Computed values

- ScOsB₂ (space group Pnma): r2SCAN bulk elastic modulus 241 GPa
- AuCu3-type PrSn₃: r2SCAN bulk elastic modulus 60 GPa
- Ag2In (space group Cmcm): r2SCAN bulk elastic modulus 84 GPa
- Mo₂Ga₃B₂ (space group Cmmm): r2SCAN bulk elastic modulus 198 GPa
- Ta₄Ni₄GeSi₃ (space group Pm): r2SCAN bulk elastic modulus 232 GPa
- Dy₃Sc₂S₆ (space group C2/m): PBEsol bulk elastic modulus 85 GPa
- HgHfO₃ (space group R3̄c): r2SCAN bulk elastic modulus 190 GPa
- Mo₄Ni₃Al₅B₄ (space group I4̄m2): r2SCAN bulk elastic modulus 216 GPa